DFT results

[DFT (r2SCAN)] MgNi2Si2 [Cmcm], (112) surface, no spin: E_surf = 1.26 J m⁻²
[the study of a defect (r2SCAN+rVV10, against HSE06's band edges)] In4HgAs4Se [R3m], Mg in an interstitial position: defect formation enthalpy at mid-gap EF under the growth conditions most favourable to the defect = 0.75 eV, midgap interstitial formation energy E_form relative to the elemental phase = -1.59 eV
[band alignment (HSE06, as a correction to r2SCAN+rVV10)] CdTbCsTe3(010) surface [Cmcm]: height of the HSE06 conduction band edge above the water reduction level at pH 7 = 3.13 eV, band-edge overpotential for oxygen evolution χ(O₂) at pH 7 (HSE06) = -2.18 eV, HSE06 limiting driving force for water splitting at pH 7 on the most stable surface = -2.18 eV
[r2SCAN+D4] TbB [Cmcm]: bulk modulus B = 70 GPa
[r2SCAN+rVV10] Ca2Pt2In [C2/c]: E_form = -0.96 eV atom⁻¹
[DFT (r2SCAN)] AgCuInGaTe4 [I-4], (102) surface: E_surf = 0.35 J m⁻²
[r2SCAN+rVV10] KAgSn3 [I4mm]: calculated density = 5.94 g/cm³, energy relative to the most stable decomposition products = 0 meV atom⁻¹, E_coh per atom = 3.07 eV atom⁻¹, N(EF) = 0.32 per eV per atom
[DFT (r2SCAN)] 1T-ZrTe2: shear modulus = 15 GPa, E = 36 GPa